First-principles data

We ran rev-vdW-DF2 on SiHSiH/Ir(100) (remark: this method missed its lab check; some starts fell apart, so it may be short-lived) and found that its formation energy (against SiH4(g) and H2(g)) is -3.51 eV.